[r2SCAN+rVV10] trisilylamine adsorbed on amorphous HfO2 with 6.7 F per nm², molecular adsorbate, areal density 0.84 nm⁻² (remark: one small patch, and a learned potential made the glass; the surface is metastable, as it has a lower form): deformation energy of the surface = 0.29 eV, deformation energy of the adsorbate = 0.37 eV, interaction energy of the deformed adsorbate and surface = -1.74 eV, nonlocal dispersion term of the adsorption energy = -0.57 eV
[HSE06 hybrid DFT] cubic diamond (C), C self-interstitial, total magnetic moment 1 μB for q = +1 and 0 μB for q = 0 (remark: the spin is unsure; may be a broken-symmetry spin state; such energies were too low in their lab check): vertical emission energy if radiative (electron capture at charge +1) = 4.03 eV, vertical photoionization energy (electron release from charge 0) = 4.42 eV, vertical emission energy if radiative (hole capture at charge 0) = 0.88 eV, vertical photoionization energy (hole release from charge +1) = 1.27 eV